DFT results

VWSi4 (space group Cmmm), -1% uniaxial strain along [100] by PET-OMAD-S (machine-learned potential) => energy relative to the unstrained cell 1.627 meV/atom, uniaxial stress, positive in tension -4.042 GPa
ScCu₂InO₄ (space group P-3m1, trigonal), -3% biaxial strain in the (0001) plane by PBEsol => energy relative to the unstrained cell 18.29 meV/atom
monoclinic Ba₂BiTaO₆, -1.5% biaxial strain in the (100) plane by PET-OMAD-S (machine-learned potential) => energy relative to the unstrained cell 6.232 meV/atom, mean in-plane stress, positive in tension -4.331 GPa
Mo6PtAl (space group Pm-3), -2% uniaxial strain along [001] by PBEsol => energy relative to the unstrained cell 9.210 meV/atom, uniaxial stress, positive in tension -9.707 GPa
AlCl₃, ultrathin sheet, +3% biaxial strain in its plane by PBE => energy relative to the unstrained cell 11.10 meV/atom, mean in-plane stress, positive in tension 1.436 N/m
Ta₂NbMoSe₈ (space group Imm2, orthorhombic), +1.2% biaxial strain in the (010) plane by PBE+D3(BJ) => energy relative to the unstrained cell 3.405 meV/atom, mean in-plane stress, positive in tension 2.292 GPa
4H-SiC (space group P6₃mc, hexagonal), +1.5% biaxial strain in the (0001) plane by r²SCAN => energy relative to the unstrained cell 8.648 meV/atom, mean in-plane stress, positive in tension 8.736 GPa
zincblende AlN, +0.8% uniaxial strain along [111] by MEAM (force field) => energy relative to the unstrained cell 0.539 meV/atom, uniaxial stress, positive in tension 2.091 GPa
ordered Hf₀.₂₅Zr₀.₇₅Si (space group Pm, monoclinic), +1.2% shear strain between [100] and [010] by PET-OMat-S (machine-learned potential) => energy relative to the unstrained cell 0.557 meV/atom, shear stress 0.839 GPa
δ-Pd2Al3 (space group P-3m1), -3% biaxial strain in the (11-20) plane by PBEsol (remark: doubtful) => energy relative to the unstrained cell 26.05 meV/atom
double perovskite Ca₃WO₆, -0.8% biaxial strain in the (001) plane by SevenNet-l3i5 (machine-learned potential) => energy relative to the unstrained cell 1.272 meV/atom, mean in-plane stress, positive in tension -1.920 GPa
BaSrTi₂O₆ (space group Amm2, orthorhombic), -1% biaxial strain in the (010) plane by rigid-ion Morse (force field) (remark: doubtful) => energy relative to the unstrained cell 2.761 meV/atom, mean in-plane stress, positive in tension -3.621 GPa
hexagonal-diamond Ge (space group P6₃/mmc, hexagonal), -2.25% uniaxial strain along [11-20] by GFN1-xTB (tight binding) => energy relative to the unstrained cell 3.843 meV/atom, uniaxial stress, positive in tension -2.299 GPa
FePtNi₃ (space group I4mm, tetragonal), -2% biaxial strain in the (001) plane by EAM (force field) => energy relative to the unstrained cell 1.434 meV/atom, mean in-plane stress, positive in tension -1.215 GPa
SnSi₂O₆ (space group C2, monoclinic), +1.5% biaxial strain in the (001) plane, other dimensions held by rigid-ion Morse (force field) => energy relative to the unstrained cell 1.195 meV/atom, mean in-plane stress, positive in tension 0.900 GPa
TaV₃O₈ (space group Amm2, orthorhombic), +1% uniaxial strain along [010], other dimensions held by MACE-MPA-0 (machine-learned potential) => energy relative to the unstrained cell 0.725 meV/atom, uniaxial stress, positive in tension 1.761 GPa